the reaction MoO2F* → MoO2* + F* on Mo(110) precovered with 16.9 Si per nm², 1.12 nm² cell by harmonic transition-state theory on optB88-vdW//rev-vdW-DF2 (remark: the same calculation in rev-vdW-DF2 missed its lab check on clean surfaces' barriers; the barrier may be too high, as the path starts above the reactants' lowest state) -> log₁₀(k_−1/s⁻¹), reverse step, per site with θ = 1 for each reacting adsorbate, T = 300 °C 2.5